compound & case & theory & remark & result \\
\hline
a-InGaZnO4 & reaction Zn-O + H2 → Zn-H + H-O of one molecule with one Zn-O bond, single representative site, bond length 1.99 Å, nearest neighbors 4 O for the attacked Zn and 3 Zn and 1 In for the leaving O, whose other bonds lie at 107°, 108° and 126° to the breaking bond & rev-vdW-DF2 on r2SCAN+rVV10 geometries & barely checked against measurements; a learned potential made the glass; other bonds change too; probably about 0.2 eV too low, to judge by coupled cluster on molecules; the search is unsure in glasses with a metal; reducing the cations instead may be far more favourable & transition state energy ETS (referenced to the free gas and pristine glass) 1.60 eV; reaction barrier measured from the molecule's most stable state beside the bond 0.74 eV \\
α-quartz SiO2(0001) with 9.7 geminal silanols per nm² & etch step (*O)2SiF2 + HCl(g) + NH3(g) → (*O)SiClF2 + *OH + NH3(g) (HCl breaking the Si-O back bond, with NH3 as the proton's relay), 1.44 nm² cell & HSE06-D3(BJ)//r2SCAN+rVV10 with a CCSD(T) cluster correction & r2SCAN+rVV10 missed its lab check on barriers; a higher saddle may lie on the way; the saddle covers only a later part of the step & saddle-point energy relative to the separated-reactant asymptote 0.57 eV \\
a-GeS2 & reaction Ge-S + NH3 → Ge-NH2 + H-S of one molecule with one Ge-S bond, lowest located in a site search for this bond type & r2SCAN on r2SCAN+rVV10 geometries & barely checked against measurements; a learned potential made the glass; probably about 0.2 eV too low, to judge by coupled cluster on molecules; the attacked bond doesn't fully break & transition state energy ETS (referenced to the free gas and pristine glass) -0.06 eV \\